Calculated properties

- (231)-oriented Zr3As surface (P42/n, #86): r2SCAN surface energy 1.78 J/m²
- Ho3Te2 (Pnma, #62): r2SCAN (remark: +1.63 eV on another face) adsorption energy of H less that of CO by r2SCAN 2.31 eV
- In2CaP2 (P63/mmc, #194): the study of doping limits (r²SCAN, against HSE06's band edges) n-type doping limit below the conduction-band bottom -0.012 eV, p-type doping limit above the valence-band top -1.16 eV
- delta′-SrSiO3 (P21/c), (100) surface: r2SCAN (remark: about 1.6 eV less on a face of like energy) semilocal electron affinity 1.80 eV, semilocal ionisation energy 7.28 eV